{"compound": "TiAlN2", "space_group": "I41/amd", "system": "Mn migration by the vacancy mechanism, an ordered alloy, on N's site, paired with a vacancy of N", "method": "RPBE on r²SCAN geometries", "remark": "the same calculation in r2SCAN missed its lab check; a lower path may be missing; diffusion in real samples may be far faster", "Q with thermal equilibrium vacancies (relative to N2) [eV]": 5.24}
{"compound": "the reaction MoBr2* → MoBr* + Br* on Si-terminated tetragonal MoSi2(112) precovered with 12.1 O per nm²", "system": "1.24 nm² cell", "method": "rev-vdW-DF2", "remark": "this method missed its lab check on clean surfaces' barriers; the surface itself rearranges; a bond is so stretched that an adsorbate may be little more than its pieces; the layer has a lower arrangement that the search missed; the saddle has no imaginary mode on a rigid slab; may include a further rebuilding of the surface", "energy barrier for the surface reaction from the adsorbed initial state [eV]": 0.78}